DFT results

1. Al<sub>3</sub>FeTaZr [R3m]: AM05 calculated band gap 0.00 eV
2. Cd<sub>2</sub>Pb<sub>2</sub>SeTe<sub>3</sub> [R3m]: HSE06 calculated band gap 1.35 eV
3. AlIn<sub>2</sub>Ir<sub>3</sub> [P4/mmm]: HSE06 calculated band gap 0.00 eV
4. cubic trivanadium silicide, +0.8% uniaxial deformation along [111]: rMS-RPBEl calculated band gap 0.00 eV; vs measured: unstrained V3Si (Pm-3n): band gap = 0 eV (a metal, no gap)
5. O<sub>2</sub>RbTl [R-3m], in the RbLaO<sub>2</sub> lattice: PBEsol calculated band gap 0.41 eV
6. HgSe<sub>2</sub>Te<sub>2</sub>Zn<sub>3</sub> [Cm]: PBEsol+D3(BJ) calculated band gap 0.15 eV
7. Au<sub>3</sub>F<sub>2</sub>H<sub>4</sub>Li<sub>3</sub> [Cm]: r2SCAN50 calculated band gap 4.36 eV
8. Hf<sub>2</sub>NbSe<sub>2</sub>Te<sub>4</sub> [P3m1]: HSE12s calculated band gap 0.00 eV
9. NNi<sub>2</sub>OZr<sub>6</sub> [C2/m]: r2SCAN+rVV10 calculated band gap 0.00 eV
10. MnPt5 [Cmmm], -1% biaxial strain in the (010) plane: HSE06 calculated band gap 0.00 eV
11. AuCsMgTe<sub>2</sub> [Cmme], +3% equibiaxial strain in (010): r2SCAN calculated band gap 2.39 eV
12. Al<sub>2</sub>B<sub>2</sub>GaN<sub>5</sub> [Cm], strained +3.6% in shear between [001] and [010]: HSE06 calculated band gap 4.25 eV